Computed values

Formula & Space group & System & Method & Remark & Result \\
\hline
AsSSb3Sc5 & #44 & - & r2SCAN & - & density of states within about 0.4 eV of the Fermi level 0.263 states/eV per atom; energy of mixing from Sc5As4S and Sc5Sb4S in the Immm structure 24.86 meV/atom \\
Ti5Ta & P-62m & Mo substituting for Ta, 1 in 6 & HSE06 & - & density of states within about 0.4 eV of the Fermi level 0.944 states/eV per atom \\
BaYB12 & Fm-3m & neutral Y vacancy, 56-atom cell & HSE06 & - & density of states within about 0.4 eV of the Fermi level 0.039 states/eV per atom \\
AgIn4Mg5 & #123 & neutral indium-site vacancy (V(In)) (site 2 of 2), 40 atoms/cell & PBEsol & - & density of states within about 0.4 eV of the Fermi level 0.367 states/eV per atom \\
GeNTi2 & #194 & niobium incorporated on the titanium sublattice (Nb(Ti)), sublattice concentration 1/16 & r²SCAN+SOC & - & density of states within about 0.4 eV of the Fermi level 0.529 states/eV per atom \\
BaMg2 & P63/mmc & - & HSE06 & - & density of states within about 0.4 eV of the Fermi level 0.665 states/eV per atom \\
B2 YIn & Pm-3m & - & PBEsol & - & density of states within about 0.4 eV of the Fermi level 0.577 states/eV per atom \\
Pd3Pt4Si8Ti & #6 & - & TM & - & density of states within about 0.4 eV of the Fermi level 0.382 states/eV per atom \\
N6NbTi3Zr2 & #25 & neutral nitrogen-site vacancy (V(N)) (site 4 of 6), 48 atoms/cell & PBEsol & - & density of states within about 0.4 eV of the Fermi level 0.401 states/eV per atom \\
TiPd4Au3 & C2/m & - & r2SCAN & - & density of states within about 0.4 eV of the Fermi level 0.489 states/eV per atom \\
MoSe4V & #187 & neutral molybdenum-site vacancy (v(Mo)), 24 atoms/cell & LDA & - & density of states within about 0.4 eV of the Fermi level 0.621 states/eV per atom; spin polarisation near the Fermi level -7.78 %; net spin moment of the cell 3.534 μB; largest spin moment on one atom 1.105 μB \\
Ga4IrLa2Pt3 & #115 & neutral hydrogen interstitial (H(i)), 30 atoms/cell & HSE06 & - & density of states within about 0.4 eV of the Fermi level 0.430 states/eV per atom \\
ordered Hf0.75Ti0.25Se1.25Te0.75 & #156 & chlorine incorporated on the selenium sublattice (Cl(Se)) (site 5 of 5), doped with 20% chlorine & v2-sregTM & - & density of states within about 0.4 eV of the Fermi level 0.417 states/eV per atom \\
Ag2Cu3Pt & #8 & gold incorporated on the platinum sublattice (Au(Pt)), sublattice concentration 1/9 & r²SCAN+SOC & - & density of states within about 0.4 eV of the Fermi level 0.318 states/eV per atom \\
AlMoW2 & #131 & - & r²SCAN+SOC & - & density of states within about 0.4 eV of the Fermi level 0.396 states/eV per atom \\
NbMo11Al4 & I-42m & neutral Nb-on-Mo antisite (site 1 of 3), 32-atom cell & SOGGA11 & - & density of states within about 0.4 eV of the Fermi level 0.439 states/eV per atom \\
Ni4Pd3PtSn8 & #107 & - & PBEsol & - & density of states within about 0.4 eV of the Fermi level 0.381 states/eV per atom \\
Nb4Al2CN & P-3m1 & Ta substituting for Nb (next to 3 C), 1 in 16 & LDA & - & density of states within about 0.4 eV of the Fermi level 0.362 states/eV per atom \\
CoGe2Ti & #129 & neutral germanium-site vacancy (V(Ge)) (4-fold site), 32 atoms/cell & r2SCAN & - & density of states within about 0.4 eV of the Fermi level 0.589 states/eV per atom \\
Al2C2V3W & #156 & neutral vanadium-on-aluminum antisite defect (next to 6 Al, 3 V and 3 W), 32 atoms/cell & HSE06 & - & density of states within about 0.4 eV of the Fermi level 0.428 states/eV per atom \\
Ca2RuSi2 & #12 & gallium incorporated on the silicon sublattice (Ga(Si)) (3-fold site), sublattice concentration 1/12 & WC & - & density of states within about 0.4 eV of the Fermi level 0.536 states/eV per atom \\
Ni4Cu3In3 & P-3m1 & - & PBEsol & - & density of states within about 0.4 eV of the Fermi level 0.568 states/eV per atom \\
AuHf2N & #194 & silver incorporated on the gold sublattice (Ag(Au)), sublattice concentration 1/8 & HSE06 & - & density of states within about 0.4 eV of the Fermi level 0.338 states/eV per atom \\
Mo5Ti2V & #139 & neutral vanadium-site vacancy (v(V)), 32 atoms/cell & r²SCAN+D3(BJ)-ATM & - & density of states within about 0.4 eV of the Fermi level 0.946 states/eV per atom \\
NiAs-type ScTe & - & silver incorporated on the scandium sublattice (Ag(Sc)), sublattice concentration 1/18 & HSE06 & - & density of states within about 0.4 eV of the Fermi level 0.504 states/eV per atom \\
NbWSSe3 & Pmn21 & - & rVV10 & - & density of states within about 0.4 eV of the Fermi level 0.465 states/eV per atom; shear modulus (Hill average) 28.07 GPa; Young's modulus (Hill average) 71.05 GPa; Poisson's ratio (Hill average) 0.265 \\
MnS6Sc3 & #146 & lanthanum incorporated on the scandium sublattice (La(Sc)) (site 1 of 3), sublattice concentration 1/9 & r2SCAN & - & density of states within about 0.4 eV of the Fermi level 0.252 states/eV per atom; spin polarisation near the Fermi level 99.01 %; net spin moment of the cell 12 μB; largest spin moment on one atom 4.188 μB \\
ordered Ba0.5Sr0.5PdGa & #164 & silicon incorporated on the gallium sublattice (Si(Ga)), sublattice concentration 1/8 & PBEsol & - & density of states within about 0.4 eV of the Fermi level 0.720 states/eV per atom \\
In5Ti2 & #127 & cadmium incorporated on the indium sublattice (Cd(In)) (site 2 of 2), sublattice concentration 1/20 & r²SCAN+rVV10 & - & density of states within about 0.4 eV of the Fermi level 0.645 states/eV per atom \\
Mg2Tl & #157 & neutral thallium-site vacancy (V(Tl)) (site 2 of 2), 54 atoms/cell & HSE06 & - & density of states within about 0.4 eV of the Fermi level 0.306 states/eV per atom \\
Pd7B3 & P63mc & P substituting for B, 1 in 12 & r2SCAN & - & density of states within about 0.4 eV of the Fermi level 0.324 states/eV per atom \\
Ba3Co4Ge4 & #217 & - & HSE06 & doubtful: a missing or small moment may come from starting with too little spin, or none & density of states within about 0.4 eV of the Fermi level 0.580 states/eV per atom \\